Within DFT-r2SCAN, an H atom (neighbours Ga at 1.62 Å (which has 3 O), In at 2.02 Å (4 O); nearest O at 2.61 and 2.65 Å) at interstitial H (charge -1; as H on metal; nearest metals Ga at 1.6 Å, In at 2.0 Å, In at 3.3 Å, Ga at 3.4 Å and Ga at 3.5 Å) in amorphous indium-gallium oxide (1:5 In:Ga) (remark: such values missed their lab check, which had only other elements; a learned potential made the glass; usually not the lowest form at this charge) is found to have a ²H quadrupole coupling constant C_Q of 0.072 MHz and an asymmetry ηQ of the quadrupole coupling tensor of 0.29. An H atom (neighbours Zn at 1.59 Å (which has 3 O); nearest O at 2.62 and 2.79 Å; H at 1.83 Å) at two interstitial H from a split H2 (charge 0; as one H on metal and a hydroxyl; the metals nearest to either H are Zn at 1.6 Å, Ga at 2.4 Å, Zn at 2.5 Å, Ga at 2.6 Å and Zn at 2.7 Å) in low-density a-InGaZnO4 (ρ = 5.53 g/cm³) was studied in DFT-r2SCAN (remark: such values missed their lab check, which had only other elements; a learned potential made the glass), where its ²H quadrupole coupling constant C_Q equals 0.060 MHz and its asymmetry ηQ of the quadrupole coupling tensor equals 0.14. Within LAK on r2SCAN geometries, an H atom (neighbours In at 1.82 Å (which has 4 O), Ga at 1.85 Å (4 O); nearest O at 2.43 and 2.45 Å) at interstitial H (charge -1; as H on metal; nearest metals In at 1.8 Å, Ga at 1.9 Å, In at 2.5 Å, Zn at 2.6 Å and In at 3.2 Å) in amorphous 2:3:1 indium-gallium-zinc oxide (remark: such values missed their lab check, which had only other elements; a learned potential made the glass; usually not the lowest form at this charge) is found to have a ²H quadrupole coupling constant C_Q of 0.058 MHz and an asymmetry ηQ of the quadrupole coupling tensor of 0.46. An H atom (of a hydroxyl; nearest O at 0.987 and 1.87 Å; its O has In at 2.17 Å (which has 6 O), In at 2.25 Å (6 O), In at 2.25 Å (5 O)) at interstitial H (charge +1; as a hydroxyl; nearest metals In at 2.6 Å, In at 2.7 Å, In at 2.7 Å, In at 2.8 Å and In at 2.8 Å) in amorphous indium-zinc oxide (5:1 In:Zn) was studied in LAK on r2SCAN geometries (remark: such values missed their lab check, which had only other elements; a learned potential made the glass), where its ²H quadrupole coupling constant C_Q equals 0.227 MHz and its asymmetry ηQ of the quadrupole coupling tensor equals 0.03. Within HSE06 on r2SCAN geometries, an H atom (neighbours Zn at 1.92 Å (which has 4 O), In at 1.95 Å (5 O), In at 2.11 Å (5 O); nearest O at 2.39 and 2.39 Å) at interstitial H (charge -1; as H on metal; nearest metals Zn at 1.9 Å, In at 1.9 Å, In at 2.1 Å, In at 3.1 Å and In at 3.2 Å) in amorphous 3:1:1 indium-gallium-zinc oxide (remark: such values missed their lab check, which had only other elements; a learned potential made the glass; usually not the lowest form at this charge; includes a lasting rearrangement of the glass) is found to have a ²H quadrupole coupling constant C_Q of -0.028 MHz and an asymmetry ηQ of the quadrupole coupling tensor of 0.66. An H atom (neighbours Ga at 1.54 Å (which has 3 O); nearest O at 2.77 and 2.82 Å) at an O vacancy holding one H (charge -1; as H on metal; the missing O was bonded to 3 Ga; nearest metals Ga at 1.5 Å, Ga at 1.9 Å, Ga at 2.0 Å, Zn at 2.5 Å and Zn at 3.4 Å) in amorphous gallium-zinc oxide (1:2 Ga:Zn) was studied in DFT-r2SCAN (remark: such values missed their lab check, which had only other elements; a learned potential made the glass; it may ionize in a larger cell; metals trap two of the electrons, and in HSE06 such forms are almost never as stable as charge +1), where its ²H quadrupole coupling constant C_Q equals 0.078 MHz and its asymmetry ηQ of the quadrupole coupling tensor equals 0.01. Within LAK on r2SCAN geometries, an H atom (neighbours In at 1.89 Å (which has 4 O), In at 2.15 Å (5 O), In at 2.32 Å (5 O), In at 2.44 Å (5 O); nearest O at 2.56 and 2.60 Å) at an O vacancy holding one H (charge +1; as H on metal; the missing O was bonded to 4 In; nearest metals In at 2.0 Å, In at 2.2 Å, In at 2.2 Å, In at 2.3 Å and Ga at 3.3 Å) in amorphous 3:2:1 indium-gallium-zinc oxide (remark: such values missed their lab check, which had only other elements; a learned potential made the glass) is found to have a ²H quadrupole coupling constant C_Q of 0.038 MHz and an asymmetry ηQ of the quadrupole coupling tensor of 0.24. An H atom (neighbours Zn at 1.59 Å (which has 3 O), Zn at 1.88 Å (3 O), In at 2.17 Å (5 O); nearest O at 2.43 and 2.53 Å) at interstitial H (charge -1; as H on metal; nearest metals Zn at 1.6 Å, Zn at 1.9 Å, In at 2.2 Å, Zn at 3.0 Å and In at 3.4 Å) in amorphous In-Zn oxide (In:Zn = 1:2) was studied in DFT-r2SCAN (remark: such values missed their lab check, which had only other elements; a learned potential made the glass; usually not the lowest form at this charge; the sign means little, as η is near 1), where its ²H quadrupole coupling constant C_Q equals -0.048 MHz and its asymmetry ηQ of the quadrupole coupling tensor equals 0.91. Within DFT-r2SCAN, an H atom (neighbours In at 1.72 Å (which has 3 O), In at 2.25 Å (5 O); nearest O at 2.40 and 2.46 Å) at interstitial H (charge -1; as H on metal; nearest metals In at 1.7 Å, In at 2.3 Å, Ga at 3.0 Å, In at 3.1 Å and Ga at 3.1 Å) in amorphous indium-gallium oxide (1:2 In:Ga) (remark: such values missed their lab check, which had only other elements; a learned potential made the glass; usually not the lowest form at this charge) is found to have a ²H quadrupole coupling constant C_Q of 0.061 MHz and an asymmetry ηQ of the quadrupole coupling tensor of 0.27. Within DFT-r2SCAN, an H atom (of a hydroxyl; nearest O at 0.966 and 2.37 Å; its O has Zn at 1.94 Å (which has 5 O), Zn at 1.97 Å (5 O)) at interstitial H (charge -1; as a hydroxyl; nearest metals Zn at 2.3 Å, Zn at 2.4 Å, Ga at 2.7 Å, Zn at 2.9 Å and Ga at 3.0 Å) in amorphous 2:1:3 indium-gallium-zinc oxide (remark: such values missed their lab check, which had only other elements; a learned potential made the glass; it may ionize in a larger cell; metals trap two of the electrons, and in HSE06 such forms are almost never as stable as charge +1) is found to have a ²H quadrupole coupling constant C_Q of 0.305 MHz and an asymmetry ηQ of the quadrupole coupling tensor of 0.04. Within DFT-r2SCAN, an H atom (of a hydroxyl; nearest O at 0.992 and 1.64 Å; its O has Zn at 1.99 Å (which has 4 O), Zn at 2.01 Å (4 O), Zn at 2.18 Å (3 O)) at interstitial H (charge -1; as a hydroxyl; nearest metals Zn at 2.3 Å, Zn at 2.5 Å, Zn at 2.6 Å, Zn at 2.6 Å and Ga at 2.8 Å) in amorphous Ga-Zn oxide (Ga:Zn = 1:1) (remark: such values missed their lab check, which had only other elements; a learned potential made the glass; metals trap two of the electrons) is found to have a ²H quadrupole coupling constant C_Q of 0.209 MHz and an asymmetry ηQ of the quadrupole coupling tensor of 0.07. Within HSE06 on r2SCAN geometries, an H atom (of a hydroxyl; nearest O at 0.994 and 1.74 Å; its O has Zn at 2.00 Å (which has 4 O), Zn at 2.00 Å (4 O), Zn at 2.20 Å (3 O)) at interstitial H (charge -1; as a hydroxyl; nearest metals Zn at 2.3 Å, Zn at 2.3 Å, Zn at 2.4 Å, Zn at 2.6 Å and Zn at 2.9 Å) in amorphous Ga-Zn oxide (Ga:Zn = 1:5) (remark: such values missed their lab check, which had only other elements; a learned potential made the glass; it may ionize in a larger cell; metals trap two of the electrons, and in HSE06 such forms are almost never as stable as charge +1; includes a lasting rearrangement of the glass) is found to have a ²H quadrupole coupling constant C_Q of 0.207 MHz and an asymmetry ηQ of the quadrupole coupling tensor of 0.03. An H atom (of a hydroxyl; nearest O at 0.988 and 1.72 Å; its O has Ga at 1.92 Å (which has 5 O), Ga at 1.94 Å (4 O)) at an O vacancy holding two H (charge +2; as one H on metal and a hydroxyl; the missing O was bonded to 3 Ga; nearest metals Ga at 1.9 Å, Ga at 2.0 Å, Ga at 2.1 Å, Zn at 3.0 Å and Ga at 3.1 Å) in amorphous gallium-zinc oxide (5:1 Ga:Zn) was studied in DFT-r2SCAN (remark: such values missed their lab check, which had only other elements; a learned potential made the glass), where its ²H quadrupole coupling constant C_Q equals 0.220 MHz and its asymmetry ηQ of the quadrupole coupling tensor equals 0.11. An H atom (of a hydroxyl; nearest O at 0.992 and 1.70 Å; its O has Ga at 1.96 Å (which has 5 O), Ga at 2.05 Å (6 O), Ga at 2.14 Å (5 O)) at interstitial H (charge +1; as a hydroxyl; nearest metals Ga at 2.4 Å, Ga at 2.4 Å, Ga at 2.5 Å, Ga at 2.5 Å and Ga at 2.6 Å) in Ga2O3 in the amorphous phase was studied in LAK on r2SCAN geometries (remark: such values missed their lab check, which had only other elements; a learned potential made the glass), where its ²H quadrupole coupling constant C_Q equals 0.204 MHz and its asymmetry ηQ of the quadrupole coupling tensor equals 0.04. An H atom (neighbours Ga at 1.55 Å (which has 3 O); nearest O at 2.73 and 2.77 Å) at an O vacancy holding one H (charge +1; as H on metal; the missing O was bonded to 1 In and 2 Ga; nearest metals Ga at 1.6 Å, Ga at 2.8 Å, In at 2.8 Å, In at 2.9 Å and Zn at 3.2 Å) in amorphous 1:2:1 indium-gallium-zinc oxide was studied in LAK on r2SCAN geometries (remark: such values missed their lab check, which had only other elements; a learned potential made the glass), where its ²H quadrupole coupling constant C_Q equals 0.081 MHz and its asymmetry ηQ of the quadrupole coupling tensor equals 0.09. An H atom (of a hydroxyl; nearest O at 0.981 and 2.02 Å; its O has Zn at 2.02 Å (which has 5 O), In at 2.19 Å (6 O), In at 2.56 Å (5 O); H at 2.29 Å) at two interstitial H from a split H2 (charge 0; as one H on metal and a hydroxyl; the metals nearest to either H are In at 1.7 Å, Zn at 2.5 Å, Ga at 2.6 Å, In at 2.6 Å and Ga at 3.0 Å) in amorphous 2:1:1 indium-gallium-zinc oxide was studied in LAK on r2SCAN geometries (remark: such values missed their lab check, which had only other elements; a learned potential made the glass; the structure isn't a minimum in HSE06), where its ²H quadrupole coupling constant C_Q equals 0.249 MHz and its asymmetry ηQ of the quadrupole coupling tensor equals 0.06.